First-principles data

| formula | method | remark | thermochemical threshold at 0 K [eV] |
|---|---|---|---|
| Cl⁻ + SnI2⁺ (rearranged) ion-pair channel of gas-phase SnClI2 under electron impact | PBE0-D3(BJ)//ωB97X-D3(BJ) | not checked against measurements | 7.28 |